First-principles data

We ran N12 on Bi substituting for Sn in Cu2CoSnSe4 in I-42m (1 in 4) and found that its substitution energy E_sub is 0.71 eV.

We ran HSE06 on Rb substituting for K (next to 6 Br) in K5HBr4 in I4/mmm (1 in 15) (remark: doubtful: it includes the strain energy of another functional's geometry) and found that its substitution energy E_sub is 0.05 eV.